We ran PBEsol on Te substituting for S (site 2 of 2) in Cd5OS4 (I-4m2) (1 in 12) (remark: doubtful: it relaxed to a cell whose proportions differ from the given one's by over 8%) and found that its substitution energy is 0.88 eV.

We ran PBEsol on the (010) surface of SiGe (P21/m) (3.9 Å film, hydrogen-capped) and found that its ionization potential is 4.96 eV.

We ran r2SCAN on La2Pd6Al (R-3m) and found that its density of states within about 0.2 eV of the Fermi level is 0.320 states/eV per atom.

We ran r2SCAN on Nb3WMn8 (P3m1) and found that its lattice constant a is 4.758 Å and its lattice constant c is 7.780 Å.

When Sn replacing Sb (SnSb) (site 2 of 3) in Ba2PdCu3Sb4 (C222) (1 out of 12) is calculated with PBEsol, the density of states within about 0.4 eV of the Fermi level is 0.380 states/eV per atom.

We ran r2SCAN on Cr replacing Cd (CrCd) in CdAs2 (I4122) (1 out of 16) and found that its net spin moment of the cell is 4 μB and its largest spin moment on one atom is 3.768 μB.

We ran PBEsol on a neutral Hf vacancy in Hf2ZrCo9 (C2/m) (36-atom cell, from the pure elements) and found that its formation energy is 3.82 eV.

We ran r2SCAN on Fe2GaSi (P4/mmm) and found that its density of states within about 0.4 eV of the Fermi level is 0.767 states/eV per atom, its spin polarisation near the Fermi level is -17.78 % and its largest spin moment on one atom is 0.111 μB.

When NbIrCo (P63/mmc) is calculated with MS-PBEl, the density of states within about 0.2 eV of the Fermi level is 0.751 states/eV per atom.

We ran SOGGA11-X on a neutral Si vacancy (VSi) (site 7 of 10) in SnSi10C (Pm) (48-atom supercell) (remark: doubtful) and found that its calculated widest gap near the Fermi level is 1.290 eV, its calculated gap between filled and empty levels is 1.290 eV, its net spin moment of the cell is 2 μB and its largest spin moment on one atom is 0.170 μB.

In the lab, bulk GaAs0.5Sb0.5 (alloy, F-43m) shows a band gap of 0.81 eV. We ran HISS on ordered GaAs0.5Sb0.5 (100) (Pmn21) (10.4 Å slab) and found that its calculated band gap is 1.42 eV.

When Zr6Fe3Al8Ni (C2) (two solute atoms near each other) is calculated with PBEsol (remark: not the ground state; doubtful: the cells may be in different spin or electronic states, so their differences needn't come from the stated change), the net spin moment of the cell is 0.001 μB and the largest spin moment on one atom is 0.574 μB.

When neutral Al on the In site (AlIn) in BeInAlSe4 (I-4) (56-atom supercell, referenced to the pure elements) is calculated with TM (remark: doubtful: it includes the strain energy of another functional's geometry), the formation energy is -0.57 eV.

We ran PBEsol on NaO3 (110) (Imm2) (13.4 Å slab) (remark: doubtful: the cells may differ in a second way, such as a distortion that only some of them made, so their differences needn't come from the stated change) and found that its surface energy is 0.09 J/m2.

When Co replacing Ni (CoNi) in NiCuSn6 (R-3) (1 out of 4) is calculated with r2SCAN, the lattice constant a is 6.210 Å, the lattice constant c is 16.52 Å, the mean distance from the doped site to its 6 nearest neighbours is 2.502 Å and the change in volume per atom is 0.068 %.

When MgCu2GeTe4 (I-42m) is calculated with HSE06 (remark: doubtful), the calculated widest gap near the Fermi level is 0.976 eV.

When RbTlClBr (P4/mmm) is calculated with MS0, the calculated widest gap near the Fermi level is 3.207 eV and the calculated gap between filled and empty levels is 3.207 eV.

When In5N2P3 (Cm) is calculated with r²SCAN+D4, the calculated band gap is 0.00 eV.

When a neutral Ni vacancy (VNi) in Ni3Ge (P63/mmc) (supercell of 24 atoms, under nickel-rich conditions) is calculated with MACE-MPA-0 (machine-learned potential), the formation energy is 0.83 eV.

We ran PBEsol+DMFT on Y3Rh2Ag (101) (P4/mmm) (9.7 Å slab) and found that its largest lasting moment of a d shell in the paramagnet is 0.062 μB, its largest instantaneous moment of a d shell is 1.204 μB and its mass enhancement of the quasiparticles is 1.041.

When ordered NbMo0.5W0.5O5 (P-4m2) is calculated with r²SCAN+rVV10 (remark: doubtful: it includes the strain energy of another functional's geometry), the energy of mixing from NbMoO5 and NbWO5 in the P4/nmm structure is -1.383 meV/atom.

We ran PBEsol on N substituting for C (site 6 of 6) in Ge3Si5C6 (P1) (1 in 12) and found that its density of states within about 0.4 eV of the Fermi level is 0.112 states/eV per atom.

We ran HISS+SOC on Sb6S4Te5 (C2/m) and found that its calculated smallest direct gap is 0.746 eV.

When a sheet of Mo3S2Se4 (Cm) (2 layers) is calculated with rVV10 (remark: doubtful), the electron affinity is 3.98 eV.